Calculated properties

SnAlMg₆ in No. 187, Mg-site In (site 2 of 2), 1 in 18; DFT-LDA; density of electronic states g(E) within roughly 0.4 eV on either side of the Fermi level: 0.429 states/eV per atom
(112̄0) Ni₂SbTe₂ surface in No. 194, 7.8 Å film; GGA-PBE; density of electronic states g(E) within roughly 0.4 eV on either side of the Fermi level: 0.668 states/eV per atom
titanium monosilicide in No. 65; LAK; density of electronic states g(E) within roughly 0.4 eV on either side of the Fermi level: 0.532 states/eV per atom
TaCaO₃ in No. 221, neutral vacancy on the O sublattice, 40-atom cell; GGA-PBEsol; density of electronic states g(E) within roughly 0.4 eV on either side of the Fermi level: 0.206 states/eV per atom
MoTa₂TiSi₈ in No. 25; GGA-PBEsol; density of electronic states g(E) within roughly 0.4 eV on either side of the Fermi level: 0.453 states/eV per atom
Ga₄In₂P₃Sb₃ in No. 25, neutral O interstitial, 24-atom cell; GGA-PBE; density of electronic states g(E) within roughly 0.4 eV on either side of the Fermi level: 0.045 states/eV per atom
Ni₃PSn₂Cl in No. 160, neutral vacancy on the Sn sublattice (7-fold site), 28-atom cell; GGA-PBEsol; density of electronic states g(E) within roughly 0.4 eV on either side of the Fermi level: 0.566 states/eV per atom
ordered In₀.₅Ga₀.₅P₀.₅Sb₀.₅ in No. 156, In-site Pb, 1 in 9; DFT-LDA; density of electronic states g(E) within roughly 0.4 eV on either side of the Fermi level: 0.210 states/eV per atom
MnP-type nickel monosilicide in No. 62, Ni-site Fe, 6.25% Fe; vdW-DF-C09; density of electronic states g(E) within roughly 0.4 eV on either side of the Fermi level: 0.302 states/eV per atom
ordered CaSn₀.₅Ge₀.₅ in No. 38, Sn-site In, 12.5% In; GGA-PBEsol; density of electronic states g(E) within roughly 0.4 eV on either side of the Fermi level: 0.438 states/eV per atom
Co₂Ta₄N in No. 227; GGA-PBE; density of electronic states g(E) within roughly 0.4 eV on either side of the Fermi level: 0.926 states/eV per atom; spin polarization around the Fermi energy: -13.50 %; highest spin magnetic moment among all atomic sites: 0.832 μ_B
ε-dititanium nitride in No. 136, neutral O interstitial, 24-atom cell; r²SCAN; density of electronic states g(E) within roughly 0.4 eV on either side of the Fermi level: 0.470 states/eV per atom